compound	case	functional	remark	surface energy γ [J/m2]
trigonal Li2ZrF6	(11-20) surface plane, 5.0 Å thick	vdW-DF2	doubtful: it includes the strain energy of another functional's geometry	0.65